Calculated properties

PBEsol gives the neutral Co vacancy in B20 CoGe (periodic cell with 32 atoms) a maximum displacement of a host atom from its unrelaxed position of 0.094 Å.